Computed values

crystal  symmetry  method  orbital magnetic moment of nickel with spins along c [μ_B]  m_orb(Ni) for M ∥ a [μ_B]
Ni2Pt3Ag  P4/mmm  r²SCAN+SOC  0.047  0.004